DFT results

Q: What does r2SCAN+SOC give for holes in Li2Sr6Cr2ON8 (P-1)?
A: The Seebeck coefficient (1e+18 cm⁻³ doping, 900 K) is 803 μV K⁻¹, the Seebeck coefficient (1e+19 cm⁻³ doping, 900 K) is 605 μV K⁻¹, the Seebeck coefficient (1e+20 cm⁻³ doping, 900 K) is 406 μV K⁻¹ and the Seebeck coefficient (1e+21 cm⁻³ doping, 900 K) is 208 μV K⁻¹.

Q: What does HSE06+SOC give for holes in KSb(PO4)2 (R-3)?
A: The Seebeck coefficient (1e+18 cm⁻³ doping, 900 K) is 838 μV K⁻¹, the Seebeck coefficient (1e+19 cm⁻³ doping, 900 K) is 639 μV K⁻¹, the Seebeck coefficient (1e+20 cm⁻³ doping, 900 K) is 441 μV K⁻¹ and the Seebeck coefficient (1e+21 cm⁻³ doping, 900 K) is 243 μV K⁻¹.

Task: estimate the HSE06+SOC result for mobile electrons in BaAg2SnS4 (#23).
Answer: Seebeck coefficient (1e+18 cm⁻³ doping, 900 K) -494 μV K⁻¹, Seebeck coefficient (1e+19 cm⁻³ doping, 900 K) -299 μV K⁻¹ and Seebeck coefficient (1e+20 cm⁻³ doping, 900 K) -128 μV K⁻¹

Q: What does HSE06+SOC give for hole carriers in K2UO4 (potassium uranate) (#139)?
A: The Seebeck coefficient (1e+18 cm⁻³ doping, 900 K) is 783 μV K⁻¹, the Seebeck coefficient (1e+19 cm⁻³ doping, 900 K) is 585 μV K⁻¹, the Seebeck coefficient (1e+20 cm⁻³ doping, 900 K) is 386 μV K⁻¹ and the Seebeck coefficient (1e+21 cm⁻³ doping, 900 K) is 189 μV K⁻¹.

Q: What does r2SCAN+SOC give for hole carriers in In2Te3 (indium(III) telluride) (#44) (remark: The undoped crystal's own electrons and holes change the coefficient by 10 μV/K or more up to 10¹⁸ per cm³ at 600 K and up to 10¹⁹ at 900 K, and the second set's often at heavier doping and lower temperature too. Those values, of which some even have their sign reversed, hang on the gap, and on giving electrons and holes the same relaxation time. r2SCAN usually makes a gap too narrow. HSE06 gives these bands a gap of 0.86 eV)?
A: The Seebeck coefficient (1e+18 cm⁻³ doping, 900 K) is -98 μV K⁻¹, the Seebeck coefficient (1e+19 cm⁻³ doping, 900 K) is 371 μV K⁻¹, the Seebeck coefficient (1e+20 cm⁻³ doping, 900 K) is 244 μV K⁻¹ and the Seebeck coefficient (1e+21 cm⁻³ doping, 900 K) is 71 μV K⁻¹.

Q: What does HSE06+SOC give for mobile electrons in LiAuF4 (lithium tetrafluoroaurate) (#15)?
A: The Seebeck coefficient (1e+18 cm⁻³ doping, 900 K) is -856 μV K⁻¹, the Seebeck coefficient (1e+19 cm⁻³ doping, 900 K) is -657 μV K⁻¹, the Seebeck coefficient (1e+20 cm⁻³ doping, 900 K) is -459 μV K⁻¹ and the Seebeck coefficient (1e+21 cm⁻³ doping, 900 K) is -259 μV K⁻¹.

Task: estimate the r2SCAN+SOC result for holes in La2Zr2O7 (Fd-3m).
Answer: Seebeck coefficient (1e+18 cm⁻³ doping, 900 K) 822 μV K⁻¹, Seebeck coefficient (1e+19 cm⁻³ doping, 900 K) 624 μV K⁻¹, Seebeck coefficient (1e+20 cm⁻³ doping, 900 K) 425 μV K⁻¹ and Seebeck coefficient (1e+21 cm⁻³ doping, 900 K) 227 μV K⁻¹

Q: What does HSE06+SOC give for hole carriers in Ge2SeS3 (#8)?
A: The Seebeck coefficient (1e+18 cm⁻³ doping, 900 K) is 786 μV K⁻¹, the Seebeck coefficient (1e+19 cm⁻³ doping, 900 K) is 588 μV K⁻¹, the Seebeck coefficient (1e+20 cm⁻³ doping, 900 K) is 390 μV K⁻¹ and the Seebeck coefficient (1e+21 cm⁻³ doping, 900 K) is 192 μV K⁻¹.

Q: What does r2SCAN+SOC give for hole carriers in Li3TaO4 (lithium orthotantalate) (#13)?
A: The Seebeck coefficient (1e+18 cm⁻³ doping, 900 K) is 870 μV K⁻¹, the Seebeck coefficient (1e+19 cm⁻³ doping, 900 K) is 672 μV K⁻¹, the Seebeck coefficient (1e+20 cm⁻³ doping, 900 K) is 474 μV K⁻¹ and the Seebeck coefficient (1e+21 cm⁻³ doping, 900 K) is 279 μV K⁻¹.

Task: estimate the r2SCAN+SOC result for holes in Cu2ScGaO4 (P-3m1) (remark: The undoped crystal's own electrons and holes change the coefficient by 10 μV/K or more up to 10¹⁸ per cm³ at 900 K, and the second set's often at heavier doping and lower temperature too. Those values hang on the gap, and on giving electrons and holes the same relaxation time. r2SCAN usually makes a gap too narrow. HSE06 gives these bands a gap of 2.50 eV).
Answer: Seebeck coefficient (1e+18 cm⁻³ doping, 900 K) 847 μV K⁻¹, Seebeck coefficient (1e+19 cm⁻³ doping, 900 K) 685 μV K⁻¹, Seebeck coefficient (1e+20 cm⁻³ doping, 900 K) 486 μV K⁻¹ and Seebeck coefficient (1e+21 cm⁻³ doping, 900 K) 287 μV K⁻¹

Q: What does r2SCAN+SOC give for electrons in Ba2Ta2O7 (C2/m)?
A: The Seebeck coefficient (1e+18 cm⁻³ doping, 900 K) is -558 μV K⁻¹, the Seebeck coefficient (1e+19 cm⁻³ doping, 900 K) is -361 μV K⁻¹, the Seebeck coefficient (1e+20 cm⁻³ doping, 900 K) is -174 μV K⁻¹ and the Seebeck coefficient (1e+21 cm⁻³ doping, 900 K) is -44 μV K⁻¹.

Task: estimate the r2SCAN+SOC result for mobile electrons in LBO (lithium triborate).
Answer: Seebeck coefficient (1e+18 cm⁻³ doping, 900 K) -751 μV K⁻¹, Seebeck coefficient (1e+19 cm⁻³ doping, 900 K) -553 μV K⁻¹, Seebeck coefficient (1e+20 cm⁻³ doping, 900 K) -358 μV K⁻¹ and Seebeck coefficient (1e+21 cm⁻³ doping, 900 K) -177 μV K⁻¹

Task: estimate the r2SCAN+SOC result for hole carriers in Ag2S (silver sulfide) (#63).
Answer: Seebeck coefficient (1e+18 cm⁻³ doping, 900 K) 772 μV K⁻¹, Seebeck coefficient (1e+19 cm⁻³ doping, 900 K) 575 μV K⁻¹, Seebeck coefficient (1e+20 cm⁻³ doping, 900 K) 378 μV K⁻¹ and Seebeck coefficient (1e+21 cm⁻³ doping, 900 K) 191 μV K⁻¹

Task: estimate the HSE06+SOC result for mobile electrons in irarsite (IrAsS) (#198).
Answer: Seebeck coefficient (1e+18 cm⁻³ doping, 900 K) -705 μV K⁻¹, Seebeck coefficient (1e+19 cm⁻³ doping, 900 K) -508 μV K⁻¹, Seebeck coefficient (1e+20 cm⁻³ doping, 900 K) -324 μV K⁻¹ and Seebeck coefficient (1e+21 cm⁻³ doping, 900 K) -191 μV K⁻¹

Task: estimate the HSE06+SOC result for hole carriers in SrYAgSeS2 (#63).
Answer: Seebeck coefficient (1e+18 cm⁻³ doping, 900 K) 690 μV K⁻¹, Seebeck coefficient (1e+19 cm⁻³ doping, 900 K) 492 μV K⁻¹, Seebeck coefficient (1e+20 cm⁻³ doping, 900 K) 299 μV K⁻¹ and Seebeck coefficient (1e+21 cm⁻³ doping, 900 K) 124 μV K⁻¹

Q: What does HSE06+SOC give for hole carriers in GeSiSe3 (#12)?
A: The Seebeck coefficient (1e+18 cm⁻³ doping, 900 K) is 665 μV K⁻¹, the Seebeck coefficient (1e+19 cm⁻³ doping, 900 K) is 467 μV K⁻¹, the Seebeck coefficient (1e+20 cm⁻³ doping, 900 K) is 269 μV K⁻¹ and the Seebeck coefficient (1e+21 cm⁻³ doping, 900 K) is 77 μV K⁻¹.

Q: What does r2SCAN+SOC give for mobile electrons in Se (selenium) (#20)?
A: The Seebeck coefficient (1e+18 cm⁻³ doping, 900 K) is -769 μV K⁻¹, the Seebeck coefficient (1e+19 cm⁻³ doping, 900 K) is -575 μV K⁻¹, the Seebeck coefficient (1e+20 cm⁻³ doping, 900 K) is -378 μV K⁻¹ and the Seebeck coefficient (1e+21 cm⁻³ doping, 900 K) is -191 μV K⁻¹.

Q: What does r2SCAN+SOC give for mobile electrons in CaTaO2N (calcium tantalum oxynitride) (#26)?
A: The Seebeck coefficient (1e+18 cm⁻³ doping, 900 K) is -718 μV K⁻¹, the Seebeck coefficient (1e+19 cm⁻³ doping, 900 K) is -520 μV K⁻¹, the Seebeck coefficient (1e+20 cm⁻³ doping, 900 K) is -330 μV K⁻¹ and the Seebeck coefficient (1e+21 cm⁻³ doping, 900 K) is -162 μV K⁻¹.

Task: estimate the HSE06+SOC result for hole carriers in CuBSeS (#9).
Answer: Seebeck coefficient (1e+18 cm⁻³ doping, 900 K) 626 μV K⁻¹, Seebeck coefficient (1e+19 cm⁻³ doping, 900 K) 429 μV K⁻¹, Seebeck coefficient (1e+20 cm⁻³ doping, 900 K) 248 μV K⁻¹ and Seebeck coefficient (1e+21 cm⁻³ doping, 900 K) 126 μV K⁻¹

Q: What does HSE06+SOC give for mobile electrons in MgGaAlSe4 (#82)?
A: The Seebeck coefficient (1e+18 cm⁻³ doping, 900 K) is -472 μV K⁻¹, the Seebeck coefficient (1e+19 cm⁻³ doping, 900 K) is -281 μV K⁻¹ and the Seebeck coefficient (1e+20 cm⁻³ doping, 900 K) is -143 μV K⁻¹.

Q: What does HSE06+SOC give for hole carriers in rosiaite-type calcium metaantimonate (remark: The holes are so heavy that they may hop rather than move in bands, which the calculation assumes)?
A: The Seebeck coefficient (1e+18 cm⁻³ doping, 900 K) is 901 μV K⁻¹, the Seebeck coefficient (1e+19 cm⁻³ doping, 900 K) is 703 μV K⁻¹, the Seebeck coefficient (1e+20 cm⁻³ doping, 900 K) is 504 μV K⁻¹ and the Seebeck coefficient (1e+21 cm⁻³ doping, 900 K) is 307 μV K⁻¹.

Task: estimate the HSE06+SOC result for hole carriers in HfZr2Se6 (#164).
Answer: Seebeck coefficient (1e+18 cm⁻³ doping, 900 K) 258 μV K⁻¹, Seebeck coefficient (1e+19 cm⁻³ doping, 900 K) 420 μV K⁻¹, Seebeck coefficient (1e+20 cm⁻³ doping, 900 K) 240 μV K⁻¹ and Seebeck coefficient (1e+21 cm⁻³ doping, 900 K) 79 μV K⁻¹

Task: estimate the r2SCAN+SOC result for mobile electrons in Na3VO3S (#161) (remark: The electrons are so heavy that they may hop rather than move in bands, which the calculation assumes).
Answer: Seebeck coefficient (1e+18 cm⁻³ doping, 900 K) -858 μV K⁻¹, Seebeck coefficient (1e+19 cm⁻³ doping, 900 K) -659 μV K⁻¹, Seebeck coefficient (1e+20 cm⁻³ doping, 900 K) -461 μV K⁻¹ and Seebeck coefficient (1e+21 cm⁻³ doping, 900 K) -261 μV K⁻¹

Task: estimate the r2SCAN+SOC result for hole carriers in Ti2Pt2InSb (#122) (remark: The undoped crystal's own electrons and holes change the coefficient by 10 μV/K or more up to 10¹⁸ per cm³ at 600 K and up to 10¹⁹ at 900 K, and the second set's often at heavier doping and lower temperature too. Those values hang on the gap, and on giving electrons and holes the same relaxation time).
Answer: Seebeck coefficient (1e+18 cm⁻³ doping, 900 K) 135 μV K⁻¹, Seebeck coefficient (1e+19 cm⁻³ doping, 900 K) 424 μV K⁻¹, Seebeck coefficient (1e+20 cm⁻³ doping, 900 K) 355 μV K⁻¹ and Seebeck coefficient (1e+21 cm⁻³ doping, 900 K) 165 μV K⁻¹

Q: What does r2SCAN+SOC give for mobile electrons in SrBi2O6 (#193)?
A: The Seebeck coefficient (1e+18 cm⁻³ doping, 900 K) is -539 μV K⁻¹, the Seebeck coefficient (1e+19 cm⁻³ doping, 900 K) is -343 μV K⁻¹ and the Seebeck coefficient (1e+20 cm⁻³ doping, 900 K) is -163 μV K⁻¹.

Task: estimate the r2SCAN+SOC result for holes in Ba2SeO5 (I4mm) (remark: The holes are so heavy that they may hop rather than move in bands, which the calculation assumes).
Answer: Seebeck coefficient (1e+18 cm⁻³ doping, 900 K) 819 μV K⁻¹, Seebeck coefficient (1e+19 cm⁻³ doping, 900 K) 621 μV K⁻¹, Seebeck coefficient (1e+20 cm⁻³ doping, 900 K) 422 μV K⁻¹ and Seebeck coefficient (1e+21 cm⁻³ doping, 900 K) 222 μV K⁻¹

Task: estimate the r2SCAN+SOC result for mobile electrons in 1T-zirconium disulfide (remark: The undoped crystal's own electrons and holes change the coefficient by 10 μV/K or more up to 10¹⁸ per cm³ at 900 K, and the second set's often at heavier doping and lower temperature too. Those values hang on the gap, and on giving electrons and holes the same relaxation time. r2SCAN usually makes a gap too narrow. HSE06 gives these bands a gap of 1.66 eV).
Answer: Seebeck coefficient (1e+18 cm⁻³ doping, 900 K) -680 μV K⁻¹, Seebeck coefficient (1e+19 cm⁻³ doping, 900 K) -563 μV K⁻¹, Seebeck coefficient (1e+20 cm⁻³ doping, 900 K) -367 μV K⁻¹ and Seebeck coefficient (1e+21 cm⁻³ doping, 900 K) -183 μV K⁻¹

Task: estimate the r2SCAN+SOC result for mobile electrons in RbCuC2 (#131).
Answer: Seebeck coefficient (1e+18 cm⁻³ doping, 900 K) -646 μV K⁻¹, Seebeck coefficient (1e+19 cm⁻³ doping, 900 K) -450 μV K⁻¹, Seebeck coefficient (1e+20 cm⁻³ doping, 900 K) -269 μV K⁻¹ and Seebeck coefficient (1e+21 cm⁻³ doping, 900 K) -110 μV K⁻¹

Q: What does HSE06+SOC give for hole carriers in Cs3SiF7 (#127)?
A: The Seebeck coefficient (1e+18 cm⁻³ doping, 900 K) is 852 μV K⁻¹, the Seebeck coefficient (1e+19 cm⁻³ doping, 900 K) is 653 μV K⁻¹, the Seebeck coefficient (1e+20 cm⁻³ doping, 900 K) is 455 μV K⁻¹ and the Seebeck coefficient (1e+21 cm⁻³ doping, 900 K) is 254 μV K⁻¹.

Task: estimate the r2SCAN+SOC result for hole carriers in MoO3 (molybdenum trioxide) (#63).
Answer: Seebeck coefficient (1e+18 cm⁻³ doping, 900 K) 823 μV K⁻¹, Seebeck coefficient (1e+19 cm⁻³ doping, 900 K) 625 μV K⁻¹, Seebeck coefficient (1e+20 cm⁻³ doping, 900 K) 426 μV K⁻¹ and Seebeck coefficient (1e+21 cm⁻³ doping, 900 K) 228 μV K⁻¹

Q: What does HSE06+SOC give for mobile electrons in Sc2S3 (scandium(III) sulfide) (#12)?
A: The Seebeck coefficient (1e+18 cm⁻³ doping, 900 K) is -656 μV K⁻¹, the Seebeck coefficient (1e+19 cm⁻³ doping, 900 K) is -458 μV K⁻¹, the Seebeck coefficient (1e+20 cm⁻³ doping, 900 K) is -264 μV K⁻¹ and the Seebeck coefficient (1e+21 cm⁻³ doping, 900 K) is -96 μV K⁻¹.

Q: What does r2SCAN+SOC give for electrons in HgZnS2 (Pmn21)?
A: The Seebeck coefficient (1e+18 cm⁻³ doping, 900 K) is -370 μV K⁻¹, the Seebeck coefficient (1e+19 cm⁻³ doping, 900 K) is -194 μV K⁻¹ and the Seebeck coefficient (1e+20 cm⁻³ doping, 900 K) is -72 μV K⁻¹.